Calculated properties

[TM] Rb2TlInO4 (No. 10) (remark: doubtful): hole eff. mass (directional harmonic avg.) = 1.240 m_e
[r2SCAN+D3(BJ)-ATM] PInO3 (No. 36) (remark: doubtful): hole eff. mass (directional harmonic avg.) = 2.440 m_e
[DFT (PBEsol)] Mg2ZrO4 (C2/m): hole eff. mass (directional harmonic avg.) = 0.922 m_e, G_VRH = 59.45 GPa, VRH Young's modulus = 155.8 GPa, Poisson's ratio from the Hill-averaged bulk and shear moduli = 0.310, aggregate compressional wave velocity V_P = 7.579 km/s
[DFT (PBEsol)] BeMg2Zn2Te5 (No. 160): hole eff. mass (directional harmonic avg.) = 0.305 m_e, G_VRH = 17.51 GPa, VRH Young's modulus = 46.45 GPa, C11 = 71.69 GPa, C12 = 30.28 GPa
[DFT (LDA)] KAu2PSe4 (No. 23): hole eff. mass (directional harmonic avg.) = 0.685 m_e
[SG4] InAlS2 (No. 15) (remark: doubtful: the gap is so narrow that the bands may be inverted): hole eff. mass (directional harmonic avg.) = 0.473 m_e
[r2SCAN+rVV10] CdZn3STe3 (R3m): hole eff. mass (directional harmonic avg.) = 0.257 m_e
[DFT (r2SCAN)] MgPb2Se3 (No. 164), +2.4% biaxial strain in the (0001) plane, other dimensions held: hole eff. mass (directional harmonic avg.) = 0.223 m_e, strain-induced change in total energy = 10.98 meV per atom, avg. in-plane stress (+ = tension) = 2.683 GPa
[r2SCAN+D3(BJ)] ZnHfN2 (I-42d) (remark: doubtful): hole eff. mass (directional harmonic avg.) = 1.080 m_e
[hybrid DFT (HSE06)] Sr2ScNbO6 (No. 225) (remark: doubtful): hole eff. mass (directional harmonic avg.) = 1.241 m_e
[DFT (LDA)] Ca2MgAsSb (No. 36): hole eff. mass (directional harmonic avg.) = 0.895 m_e
[DFT (r2SCAN)] ScInSSe (No. 160): hole eff. mass (directional harmonic avg.) = 0.312 m_e
[DFT (r2SCAN)] Cd2MgZn3Se6 (No. 1): hole eff. mass (directional harmonic avg.) = 0.312 m_e
[r2SCAN+D3(BJ)] Sn4S5Se3 (No. 156) (remark: doubtful): hole eff. mass (directional harmonic avg.) = 0.653 m_e
[r2SCAN+D3(BJ)] Ba2Bi2O2Te3 (No. 12): hole eff. mass (directional harmonic avg.) = 0.339 m_e
[DFT (r2SCAN)] Cd6TeS4Se (No. 8): hole eff. mass (directional harmonic avg.) = 0.371 m_e, maximum zone-centre phonon frequency ω_max of the modelled cell = 283.4 cm-1, enthalpy of mixing ΔH_mix from the P31m end members Cd6S5Se and Cd6Te5Se = 9.016 meV per atom
[DFT (PBEsol)] NaSr2AsO (No. 123): hole eff. mass (directional harmonic avg.) = 0.171 m_e, G_VRH = 40.78 GPa, VRH Young's modulus = 97.53 GPa, C11 = 118.6 GPa, C12 = 29.94 GPa
[DFT (r2SCAN)] CsRbCaBrI3 (No. 44) (remark: doubtful): hole eff. mass (directional harmonic avg.) = 1.885 m_e
[WC] HfTi2C3 (P3m1) (remark: doubtful): hole eff. mass (directional harmonic avg.) = 0.857 m_e
[rSCAN] Cd4S2SeTe (No. 121): hole eff. mass (directional harmonic avg.) = 0.267 m_e
[DFT (r2SCAN)] LaInSe2 (R3m): hole eff. mass (directional harmonic avg.) = 0.344 m_e
[DFT (r2SCAN)] CsPdO6Br (P312) (remark: doubtful): hole eff. mass (directional harmonic avg.) = 5.690 m_e
[DFT (r2SCAN)] ZrSnGe2O8 (No. 44): hole eff. mass (directional harmonic avg.) = 1.605 m_e
[DFT (PBEsol)] KScHf2O6 (No. 44): hole eff. mass (directional harmonic avg.) = 1.073 m_e
[DFT (PBEsol)] ScSb2SeS3Br (No. 8): hole eff. mass (directional harmonic avg.) = 0.488 m_e, G_VRH = 20.18 GPa, VRH Young's modulus = 49.74 GPa, maximum zone-centre phonon frequency ω_max of the modelled cell = 299.9 cm-1, enthalpy of mixing ΔH_mix from the C2/m end members ScSb2S4Br and ScSb2Se4Br = -7.000 meV per atom, Poisson's ratio from the Hill-averaged bulk and shear moduli = 0.233
[DFT (PBEsol)] NaPCO (No. 148): hole eff. mass (directional harmonic avg.) = 1.955 m_e, G_VRH = 10.78 GPa, VRH Young's modulus = 29.40 GPa, C11 = 53.17 GPa, C12 = 35.92 GPa
[MGGAC] CaCdSe2 (No. 166) (remark: doubtful): hole eff. mass (directional harmonic avg.) = 0.528 m_e
[DFT (r2SCAN)] Ba2Cu2STe2 (No. 12): hole eff. mass (directional harmonic avg.) = 0.625 m_e, maximum zone-centre phonon frequency ω_max of the modelled cell = 253.1 cm-1
[EV93] In2AlGaS6 (No. 1) (remark: doubtful): hole eff. mass (directional harmonic avg.) = 0.801 m_e
[r2SCAN+D3(BJ)] YFI2 (No. 194): hole eff. mass (directional harmonic avg.) = 0.674 m_e
[DFT (PBEsol)] CaMgSe2 (No. 166): hole eff. mass (directional harmonic avg.) = 0.383 m_e, G_VRH = 35.99 GPa, VRH Young's modulus = 89.51 GPa, C11 = 103.8 GPa, C12 = 34.18 GPa
[DFT (r2SCAN)] Pb2SnS2Te (P-3m1) (remark: doubtful): hole eff. mass (directional harmonic avg.) = 0.107 m_e